r²SCAN+U+rVV10 gives tetragonal Ca2MnF6 in P42/mnm, no. 136 a ΔH_f of -3.76 eV/atom.
r²SCAN+rVV10 predicts that grumiplucite (Bi2HgS4) in C2/m, no. 12 has a ΔH_f of -0.41 eV/atom.
r²SCAN gives tetragonal Ti8FeRh3 in P4/mmm, no. 123 a ΔH_f of -0.52 eV/atom.
r²SCAN predicts that Hf5TaGe4 in P4/m has a ΔH_f of -0.73 eV/atom.
r²SCAN gives orthorhombic Sc4NiCuSi6 in Fmm2, no. 42 a ΔH_f of -0.71 eV/atom.
r²SCAN gives wolframite-type GaTaO4 a ΔH_f of -2.69 eV/atom.
r²SCAN predicts that tetragonal Ho5Ni2Bi in I4/mcm, no. 140 has a ΔH_f of -0.52 eV/atom.
HSE06+D3 gives PtS2 in P-3m1 a ΔH_f of -0.42 eV/atom. In experiments on it, the formation enthalpy is -108.8 kJ/mol.
HSE06+D3 predicts that cubic Cd4Te3Se in P-43m, no. 215 has a ΔH_f of -0.52 eV/atom.
r²SCAN gives orthorhombic CdSiN2 in Pmc21, no. 26 a ΔH_f of -0.65 eV/atom.
r²SCAN gives orthorhombic La2Ni3Zn in Fmmm, no. 69 a ΔH_f of -0.28 eV/atom.
r²SCAN+U gives MgMo2O4 in F-43m (no spin) a ΔH_f of -1.94 eV/atom.
r²SCANh gives monoclinic La12TaSb3O28 in C2/m, no. 12 a ΔH_f of -3.30 eV/atom.
r²SCAN predicts that monoclinic Sr2MgWO6 in C2/m, no. 12 has a ΔH_f of -3.02 eV/atom.
r²SCAN predicts that LaNbN2 in R-3m has a ΔH_f of -1.36 eV/atom.
revTPSS predicts that trigonal Ta3Cr8Al in P3m1, no. 156 has a ΔH_f of -0.07 eV/atom.
r²SCAN predicts that rhombohedral Zr2Ta4Al7 in R-3m, no. 166 has a ΔH_f of -0.43 eV/atom.
r²SCAN gives orthorhombic ZrCoSi in Pnma, no. 62 a ΔH_f of -0.81 eV/atom.
r²SCAN predicts that PdSn in Pnma has a ΔH_f of -0.51 eV/atom.
r²SCANh predicts that rhombohedral InGeTe in R-3m, no. 166 has a ΔH_f of -0.30 eV/atom.
r²SCAN+D4 predicts that triclinic AgTa2F12 in P-1, no. 2 has a ΔH_f of -3.08 eV/atom.
HSE06 predicts that Mg4VO5 in I4/m has a ΔH_f of -2.73 eV/atom.
r²SCAN predicts that Ge2As2Se5 in P-3m1 has a ΔH_f of -0.10 eV/atom.
r²SCAN+D4 predicts that ZnAs2O4 in P21/c has a ΔH_f of -1.43 eV/atom.